Calculated properties

formula & space group & functional & remark & alloy formation energy referenced to the Pm-3m phases of polonium and selenium [meV atom⁻¹] \\
\hline
PoSe & P4/mmm & RPA@r2SCAN & doubtful: the cell and its end members may not have kept one structure & -55.35 \\